Calculated properties

When Li2ClI (R-3m) (-2.4% biaxial strain in the (10-10) plane) is calculated with DFT (LDA), the volume per atom is 19.4 A^3/atom.